- InTa36Si17C18 (Cm, #8), (111) surface plane: r²SCAN surface energy 2.1 J/m²
- Ru3ReLu2 (P6_3/mmc, #194), (10-12) surface plane: r²SCAN surface energy 2.2 J/m²